Compound & Case & Theory & Remark & Si Bader charge (ground state) [e] & Final-state Bader charge of Si, including the core-hole charge [e] \\
\hline
Si(100)-(2×1):H with H–Si–Si–H dimers & surface Si atom (bonded to 3 Si, and to B of the adsorbate; level with the adsorbate-free surface's top heavy atom) beside the adsorbed product of the step Si-H* + BCl3 → Si-BCl2* + HCl, adsorption density 0.85 nm⁻² & r²SCAN on r²SCAN+rVV10 geometries & the product may have lower forms & 0.50 & -1.14 \\